4H-SiC (space group P63mc), vacancy of Si next to interstitial O, 4H polytype, charge -1, spin 1/2, on the hexagonal site of Si, about Cs symmetry, nucleus: C with 3 Si at 1.82 to 1.84 Å, with the most spin
functional: PBEsol on HSE06 geometries
isotropic ¹³C hyperfine coupling constant: 89.8 MHz
b(¹³C) (where A∥ = a + 2b): 48.7 MHz
Voronoi atomic spin population ρ: 0.536 electrons